DFT results

Compound & Symmetry & Case & Functional & Remark & Result \\
\hline
ordered Li$_3$Pb$_2$Ta$_{0.5}$Nb$_{0.5}$N$_4$ & #5 & - & PBEsol & - & mean bond length between the Pb site and its 16 nearest neighbours 3.125 Å \\
MoNi$_7$ & #225 & -4.5% biaxial strain parallel to (001) & PBEsol & - & spin polarization P close to the Fermi level -19.98 %; maximum local spin moment 0.461 μ_B; total energy per atom referenced to zero strain 47.24 meV/atom; average of the two in-plane principal stresses (tension taken as positive) -16.51 GPa \\
Cd2Zn4S2TeSe3 & Cm & -1% uniaxial strain along [001] & HSE06 & - & calculated lowest direct bandgap 1.811 eV; total energy per atom referenced to zero strain 0.597 meV/atom; uniaxial stress (tension positive) -0.674 GPa \\
ordered In$_{0.5}$Al$_{0.5}$N & #29 & lattice fixed to that of GaAlN$_2$ & PBEsol & - & directionally averaged hole effective mass (harmonic mean) 0.675 m0 \\
PbHfO$_3$ (lead hafnate) & #46 & strained +4.5% in shear between [001] and [010] & PBEsol & - & directionally averaged hole effective mass (harmonic mean) 1.345 m0; total energy per atom referenced to zero strain 4.423 meV/atom; stress in shear 2.090 GPa \\
Hf$_3$IrPdIn$_3$ & #174 & - & LDA (VWN) & - & calculated electronic band gap 0.00 eV \\
CoPt3Ni12 & P4/mmm & - & PBEsol & - & cell parameter a 3.572 Å; cell length c 14.23 Å; ρ$_{calc}$ 12.33 g cm⁻³; average nearest-neighbor distance 2.492 Å \\
VRe8 & I4/mmm & on the lattice of VW8 & PBEsol & - & D(E) averaged from about 0.2 eV below to about 0.2 eV above E$_F$ 1.070 states/eV per atom \\
ordered MoS$_{0.25}$Se$_{0.75}$Te & #8 & - & revTPSS & doubtful: it includes the strain energy of another functional's geometry & formation enthalpy -0.51 eV per atom \\
ordered Mg$_{0.2}$Cd$_{0.8}$S$_{0.8}$Te$_{0.2}$ & #160 & - & HISS & - & mean atomic volume 26.3 Å3/atom \\
Nb$_{11}$Mo & #65 & - & r2SCAN & - & elastic Debye temperature θ$_D$ 210.4 K \\
C$_{14}$H$_8$S$_6$ & #14 & pressure: 4 GPa & DD-RSH-CAM & - & calculated electronic band gap 1.85 eV \\